First-principles data

r2SCAN+rVV10 gives lone chromium atom on a free-standing one-layer 1T-SnS$_{2}$ membrane with two S vacancies, one in each face and as near each other as possible (remark: not checked against measurements) a ΔE‡ for passage through the sheet, relative to the landing site of 1.74 eV and a penetration barrier through the sheet from the most stable site of 2.83 eV.

RPBE on r2SCAN+rVV10 geometries gives one Cr atom on free-standing monolayer 1H-MoSe2 with O in place of one Se of the upper face (remark: not checked against measurements; assumes that the spin changes freely) a penetration barrier from above, relative to the landing site of 1.85 eV and an E$_{b}$(bottom→top) through the sheet, referenced to the landing site of 1.69 eV.

RPBE on r2SCAN+rVV10 geometries gives one Rh atom on free-standing monolayer 1H-MoS2 with three empty S columns about one ring (remark: not checked against measurements; assumes that the spin changes freely; leaving the opening costs more) a ΔE‡ for passage through the sheet, relative to the landing site of 1.29 eV.

rev-vdW-DF2 on r2SCAN+rVV10 geometries predicts that a single Li adatom on free-standing monolayer h-BN with one B monovacancy under 6% biaxial tensile strain (remark: not checked against measurements; leaving the opening costs more) has a ΔE‡ for passage through the sheet, relative to the landing site of 0.61 eV.

HSE06+rVV10 on r2SCAN+rVV10 geometries gives 1H-WS$_{2}$ monolayer, free-standing, with two side-by-side S vacancies in the upper S plane and one Li atom (remark: not checked against measurements) a penetration barrier from above, relative to the landing site of 5.40 eV and an E$_{b}$(bottom→top) through the sheet, referenced to the landing site of 5.27 eV.

RPBE on r2SCAN+rVV10 geometries gives one Hf atom on free-standing monolayer 1H-MoS2 with three empty S columns about one ring (remark: not checked against measurements; assumes that the spin changes freely; leaving the opening costs more) a ΔE‡ for passage through the sheet, relative to the landing site of 2.95 eV.

r2SCAN+rVV10 gives K single atom on defective free-standing 1H-WS$_{2}$ monolayer with a four-atom vacancy (1 W + 3 neighbouring S) cut from the upper side (remark: not checked against measurements) a penetration barrier from above, relative to the landing site of 3.45 eV and an E$_{b}$(bottom→top) through the sheet, referenced to the landing site of 3.45 eV.

RPBE on r2SCAN+rVV10 geometries predicts that one Nb atom on free-standing monolayer GaS with one S vacancy in the upper face (remark: not checked against measurements; the atom pulls one of the sheet's from its place; a trap on the path costs more to leave; from below, a trap on the path costs more to leave; leaving the opening costs more) has a penetration barrier from above, relative to the landing site of 1.67 eV and an E$_{b}$(bottom→top) through the sheet, referenced to the landing site of 1.27 eV.